Compound	Symmetry	Theory	Electron band mass [m_0]
struvite-type TlMgAsO4·6H2O	-	r²SCAN+rVV10	1.30
Cd2BiI	I-42d	r²SCAN+rVV10	0.05
CsZnTiOF5	Imma	r2SCAN meta-GGA	2.00
Li7PaO6	P1	r2SCAN meta-GGA	46.00
C16H28Cl2N4PdS2	P-1	r²SCAN+rVV10	1.30
Ag5CdCl12	P-1	r²SCAN+rVV10	44.00
GeSiCl	P-3m1	r²SCAN+rVV10	0.33
K3Eu(BO3)2	Pnnm	r2SCAN meta-GGA	9.00
C5H5N5O	P21/c	r²SCAN+rVV10	2.40
Na3USn2Te6	C2/m	r²SCAN+rVV10	4.10
RbNaNiAs2	Cmcm	r2SCAN meta-GGA	0.36
Cs3PdCl5	P4/mbm	r²SCAN+rVV10	20.00
C8H5FeNO2	P212121	r²SCAN+rVV10	6.70
YMnW2O8	P-1	r²SCAN+U	5.60
Sm3AuO6	P-1	r2SCAN meta-GGA	2.00
Cs2RbYCl6	Pmmn	r²SCAN+rVV10	0.75